DFT results

Task: estimate the PBEsol result for the band of the symmetric C-H stretch of CH3 bonded to O (2 modes per cell) at the reacting site after the step O-Hf(OMe)3* → O-HfH(OMe)2* + H2C=O (earlier: Hf(OMe)4 monomer binds at O-H and loses OMe as MeOH) on (101) surface of α-cristobalite SiO2 with 4.9 Q³ silanols/nm² (computational cell 1.6 nm² in area) (remark: not checked against measurements; another conformer than in r2SCAN+rVV10; the product may have lower forms).
Answer: out-of-plane IR intensity per cell 57 km/mol